First-principles data

gas-phase reaction Ni(CH₂CHCH₂)₂ + HCl → Ni(CH₂CHCH₂)Cl + CH₃CHCH₂ | ωB97X-D3(BJ) | R_Ni–C (reacting bond in reactant 1) 1.97 Å | MBO of the reacting Ni–C bond in reactant 1 1.75 | Ni Hirshfeld charge (first reactant) 0.10 e | length of the reacting H–Cl bond in the second reactant 1.28 Å | MBO of the reacting H–Cl bond in reactant 2 0.99
H/Si(111) (1 ML, one H on each top Si), C atom (in C5H9O2; bonded to 3 H and C; one of 2 alike) of reacted acetylacetone (enol) (turned into C5H9O2 (with H from the slab, on Si)), adsorption density 0.87 nm⁻² | r²SCAN+rVV10 (remark: other products may be lower) | d(C–H) 1.09 Å | interatomic distance between bonded C atoms 1.52 Å | z − z(top heavy atom of the adsorbate-free surface) 3.5 Å
amorphous Si3N4 with 4.3 NH2 and 4.3 NH per nm², etch step (*N)3SiF + HF(g) + H2O(g) → (*N)2SiF2 + *NH + H2O(g) (HF breaking the Si-N back bond, with H2O as the proton's relay), at the Si that starts bonded to F at 1.61, N at 1.74, N at 1.74 and N at 1.75 Å, whose 1.74 Å bond breaks, 1.16 nm² cell | HSE06-D3(BJ)//r²SCAN+rVV10 (remark: r2SCAN+rVV10 missed its lab check on barriers; a lower path may exist; its edge-sharing tetrahedra may be unusually reactive; one patch of a glass that a learned potential made; one site of one small amorphous model; the surface is metastable, as it has a lower form) | activation energy from the adsorbed state 2.03 eV | E_TS (relative to separated reactants) 0.82 eV | ΔE‡_rev (adsorbed products → TS) 2.53 eV
L21 ScNi₂Ga, relaxed using the r2SCAN functional | r²SCAN | ⟨v_F⟩ 5.15 ×10⁵ m/s
polar o-ZrO₂ with 18.8% of the cations replaced by Sm and 4.69% of the O sites left vacant as compensation, fully relaxed, one Zr₂₆Sm₆O₆₁ special quasirandom structure (SQS), single-domain, x_1 along the long axis and x_3 along P, with P referenced to fluorite | HSE (remark: not checked against measurements; the polar phase is strongly distorted) | elastic stiffness coefficient c11 (Voigt notation) 287 GPa | elastic stiffness coefficient c22 (Voigt notation) 367 GPa | elastic stiffness coefficient c33 (Voigt notation) 366 GPa | elastic stiffness coefficient c23 (Voigt notation) 125 GPa | elastic stiffness coefficient c13 (Voigt notation) 86 GPa | elastic stiffness coefficient c12 (Voigt notation) 110 GPa
H₂(a) → 2 H(a) over Rh(211) | r²SCAN+rVV10//rev-vdW-DF2 (remark: not checked against measurements; the slab's lower magnetic state isn't used) | energy of reaction with all species adsorbed separately -0.60 eV
amorphous Al₂O₃ with 14.4 HF nm⁻² adsorbed on the clean surface, cell area 1.11 nm² | r²SCAN+rVV10 (remark: a rebuilt layer, which a real surface needn't reach; one patch of a glass that a learned potential made; the slab may be too thin) | q_F from Bader charge analysis, averaged over added F with 1 Al in the first coordination shell -0.87 e | average F-Al distance for added F with 1 bonded Al neighbors 1.687 Å
gas-phase reaction SiF(NMe2)3 → SiF(NMe2)2 + NMe2 | a collision-limit estimate on ωB97M-V//PBE0-D3(BJ) (remark: not checked against measurements) | log10 of an upper bound on the high-pressure rate constant in s⁻¹ at 200 °C -27.1 | log10 of an upper bound on the high-pressure rate constant in s⁻¹ at 300 °C -18.8 | log10 of an upper bound on the high-pressure rate constant in s⁻¹ at 400 °C -13.0